Simulation summary

| formula | symmetry | system | theory | remark | surface energy σ [J/m^2] |
|---|---|---|---|---|---|
| Ti2SnC MAX phase(0001) | P6_3/mmc | - | DFT (r2SCAN) | - | 1.81 |
| Cu2CdGeTe2Se2(31-1) | C2 | - | DFT (r2SCAN) | may be polar | 0.42 |
| Nb4CoSi(110) | P4/mcc | spin-paired calculation | DFT (r2SCAN) | - | 2.74 |
| Li2AgF5(001) | C2/c | - | DFT (r2SCAN) | perhaps lowered by a distortion | 0.32 |
| half-Heusler YNiBi | F-43m | (100) surface, no spin | DFT (PBEsol) | - | 1.27 |
| Hf2Ni(211) | I4/mcm | spin-paired calculation | DFT (r2SCAN) | - | 2.02 |
| Mn3Fe5 | Cmmm | (130) surface | DFT (r2SCAN) | - | 2.19 |
| MgGeAs2(103) | I-42d | - | DFT (r2SCAN) | - | 0.75 |